Computed values

DFT (PBEsol) run on copper in Fm3̄m, [001] step on the (110) surface, non-reconstructed, one atomic layer in height (remark: not checked against measurements; not resolved from the numerical error) finished: step-step repulsion strength A (energy per length A/w² at step spacing w) = 25 meV Å
RPBE on rescaled PBEsol geometries run on molybdenum in Im3̄m, step edge parallel to [01̄1] (vicinal tilt toward (100)) between (211) terraces, non-reconstructed, one atomic layer in height (remark: not checked against measurements; not resolved from the numerical error) finished: step-step repulsion strength A (energy per length A/w² at step spacing w) = -288 meV Å
DFT (PBEsol) run on elemental ruthenium in P6₃/mmc, [1̄21̄0] step on the (101̄0) surface, non-reconstructed, one atomic layer in height (remark: not checked against measurements; not resolved from the numerical error) finished: step-step repulsion strength A (energy per length A/w² at step spacing w) = 426 meV Å
LDA on rescaled PBEsol geometries run on nickel monoaluminide in Pm3̄m, step running parallel to [011] on Al-terminated (100) terraces, non-reconstructed, one atomic layer in height (remark: not checked against measurements; fitted to a few narrow terraces) finished: step-step repulsion strength A (energy per length A/w² at step spacing w) = 372 meV Å
r²SCAN+rVV10 on rescaled PBEsol geometries run on Rh in Fm-3m, step along [010] on the (100) surface, unreconstructed, one layer high (remark: not checked against measurements; run without spin, though a magnetic state lies lower; not resolved from the numerical error) finished: step-step repulsion strength A (energy per length A/w² at step spacing w) = 67 meV Å
RPBE on rescaled PBEsol geometries run on ruthenium monoaluminide in Pm3̄m, step running parallel to [010] on Al-terminated (100) terraces, non-reconstructed, one atomic layer in height (remark: not checked against measurements; not resolved from the numerical error) finished: step-step repulsion strength A (energy per length A/w² at step spacing w) = 182 meV Å
RPBE on rescaled PBEsol geometries run on iridium in Fm3̄m, close-packed B-type step (triangular microfacet) on the (111) surface, non-reconstructed, one atomic layer in height (remark: not checked against measurements; not resolved from the numerical error) finished: step-step repulsion strength A (energy per length A/w² at step spacing w) = 434 meV Å